pristine Ge(100) in the p(2×2) buckled-dimer reconstruction after an uptake of 0.8 HCl nm⁻², recoil ejection of H from the surface, momentum imparted along the outward normal to H lying 0.52 Å below the uppermost atom and held to the surface by 1 H-Ge bond, 1.28 nm² surface cell at 0 K
functional: r²SCAN
pre-kick H-Ge surface-attachment bond length: 1.55 Å
Bader charge on the kicked H atom before the kick: -0.27 e